At the DD-RSH-CAM level, iodine incorporated on the sulfur sublattice (IS) in Zn4SeS3 (P-43m, No. 215) (alloy with ordered site occupancies) shows a distance between I and its nearest neighbor Zn in the +1 charge state of 2.73 Å and an iodine displacement from the lattice site in the +1 charge state of 0.01 Å.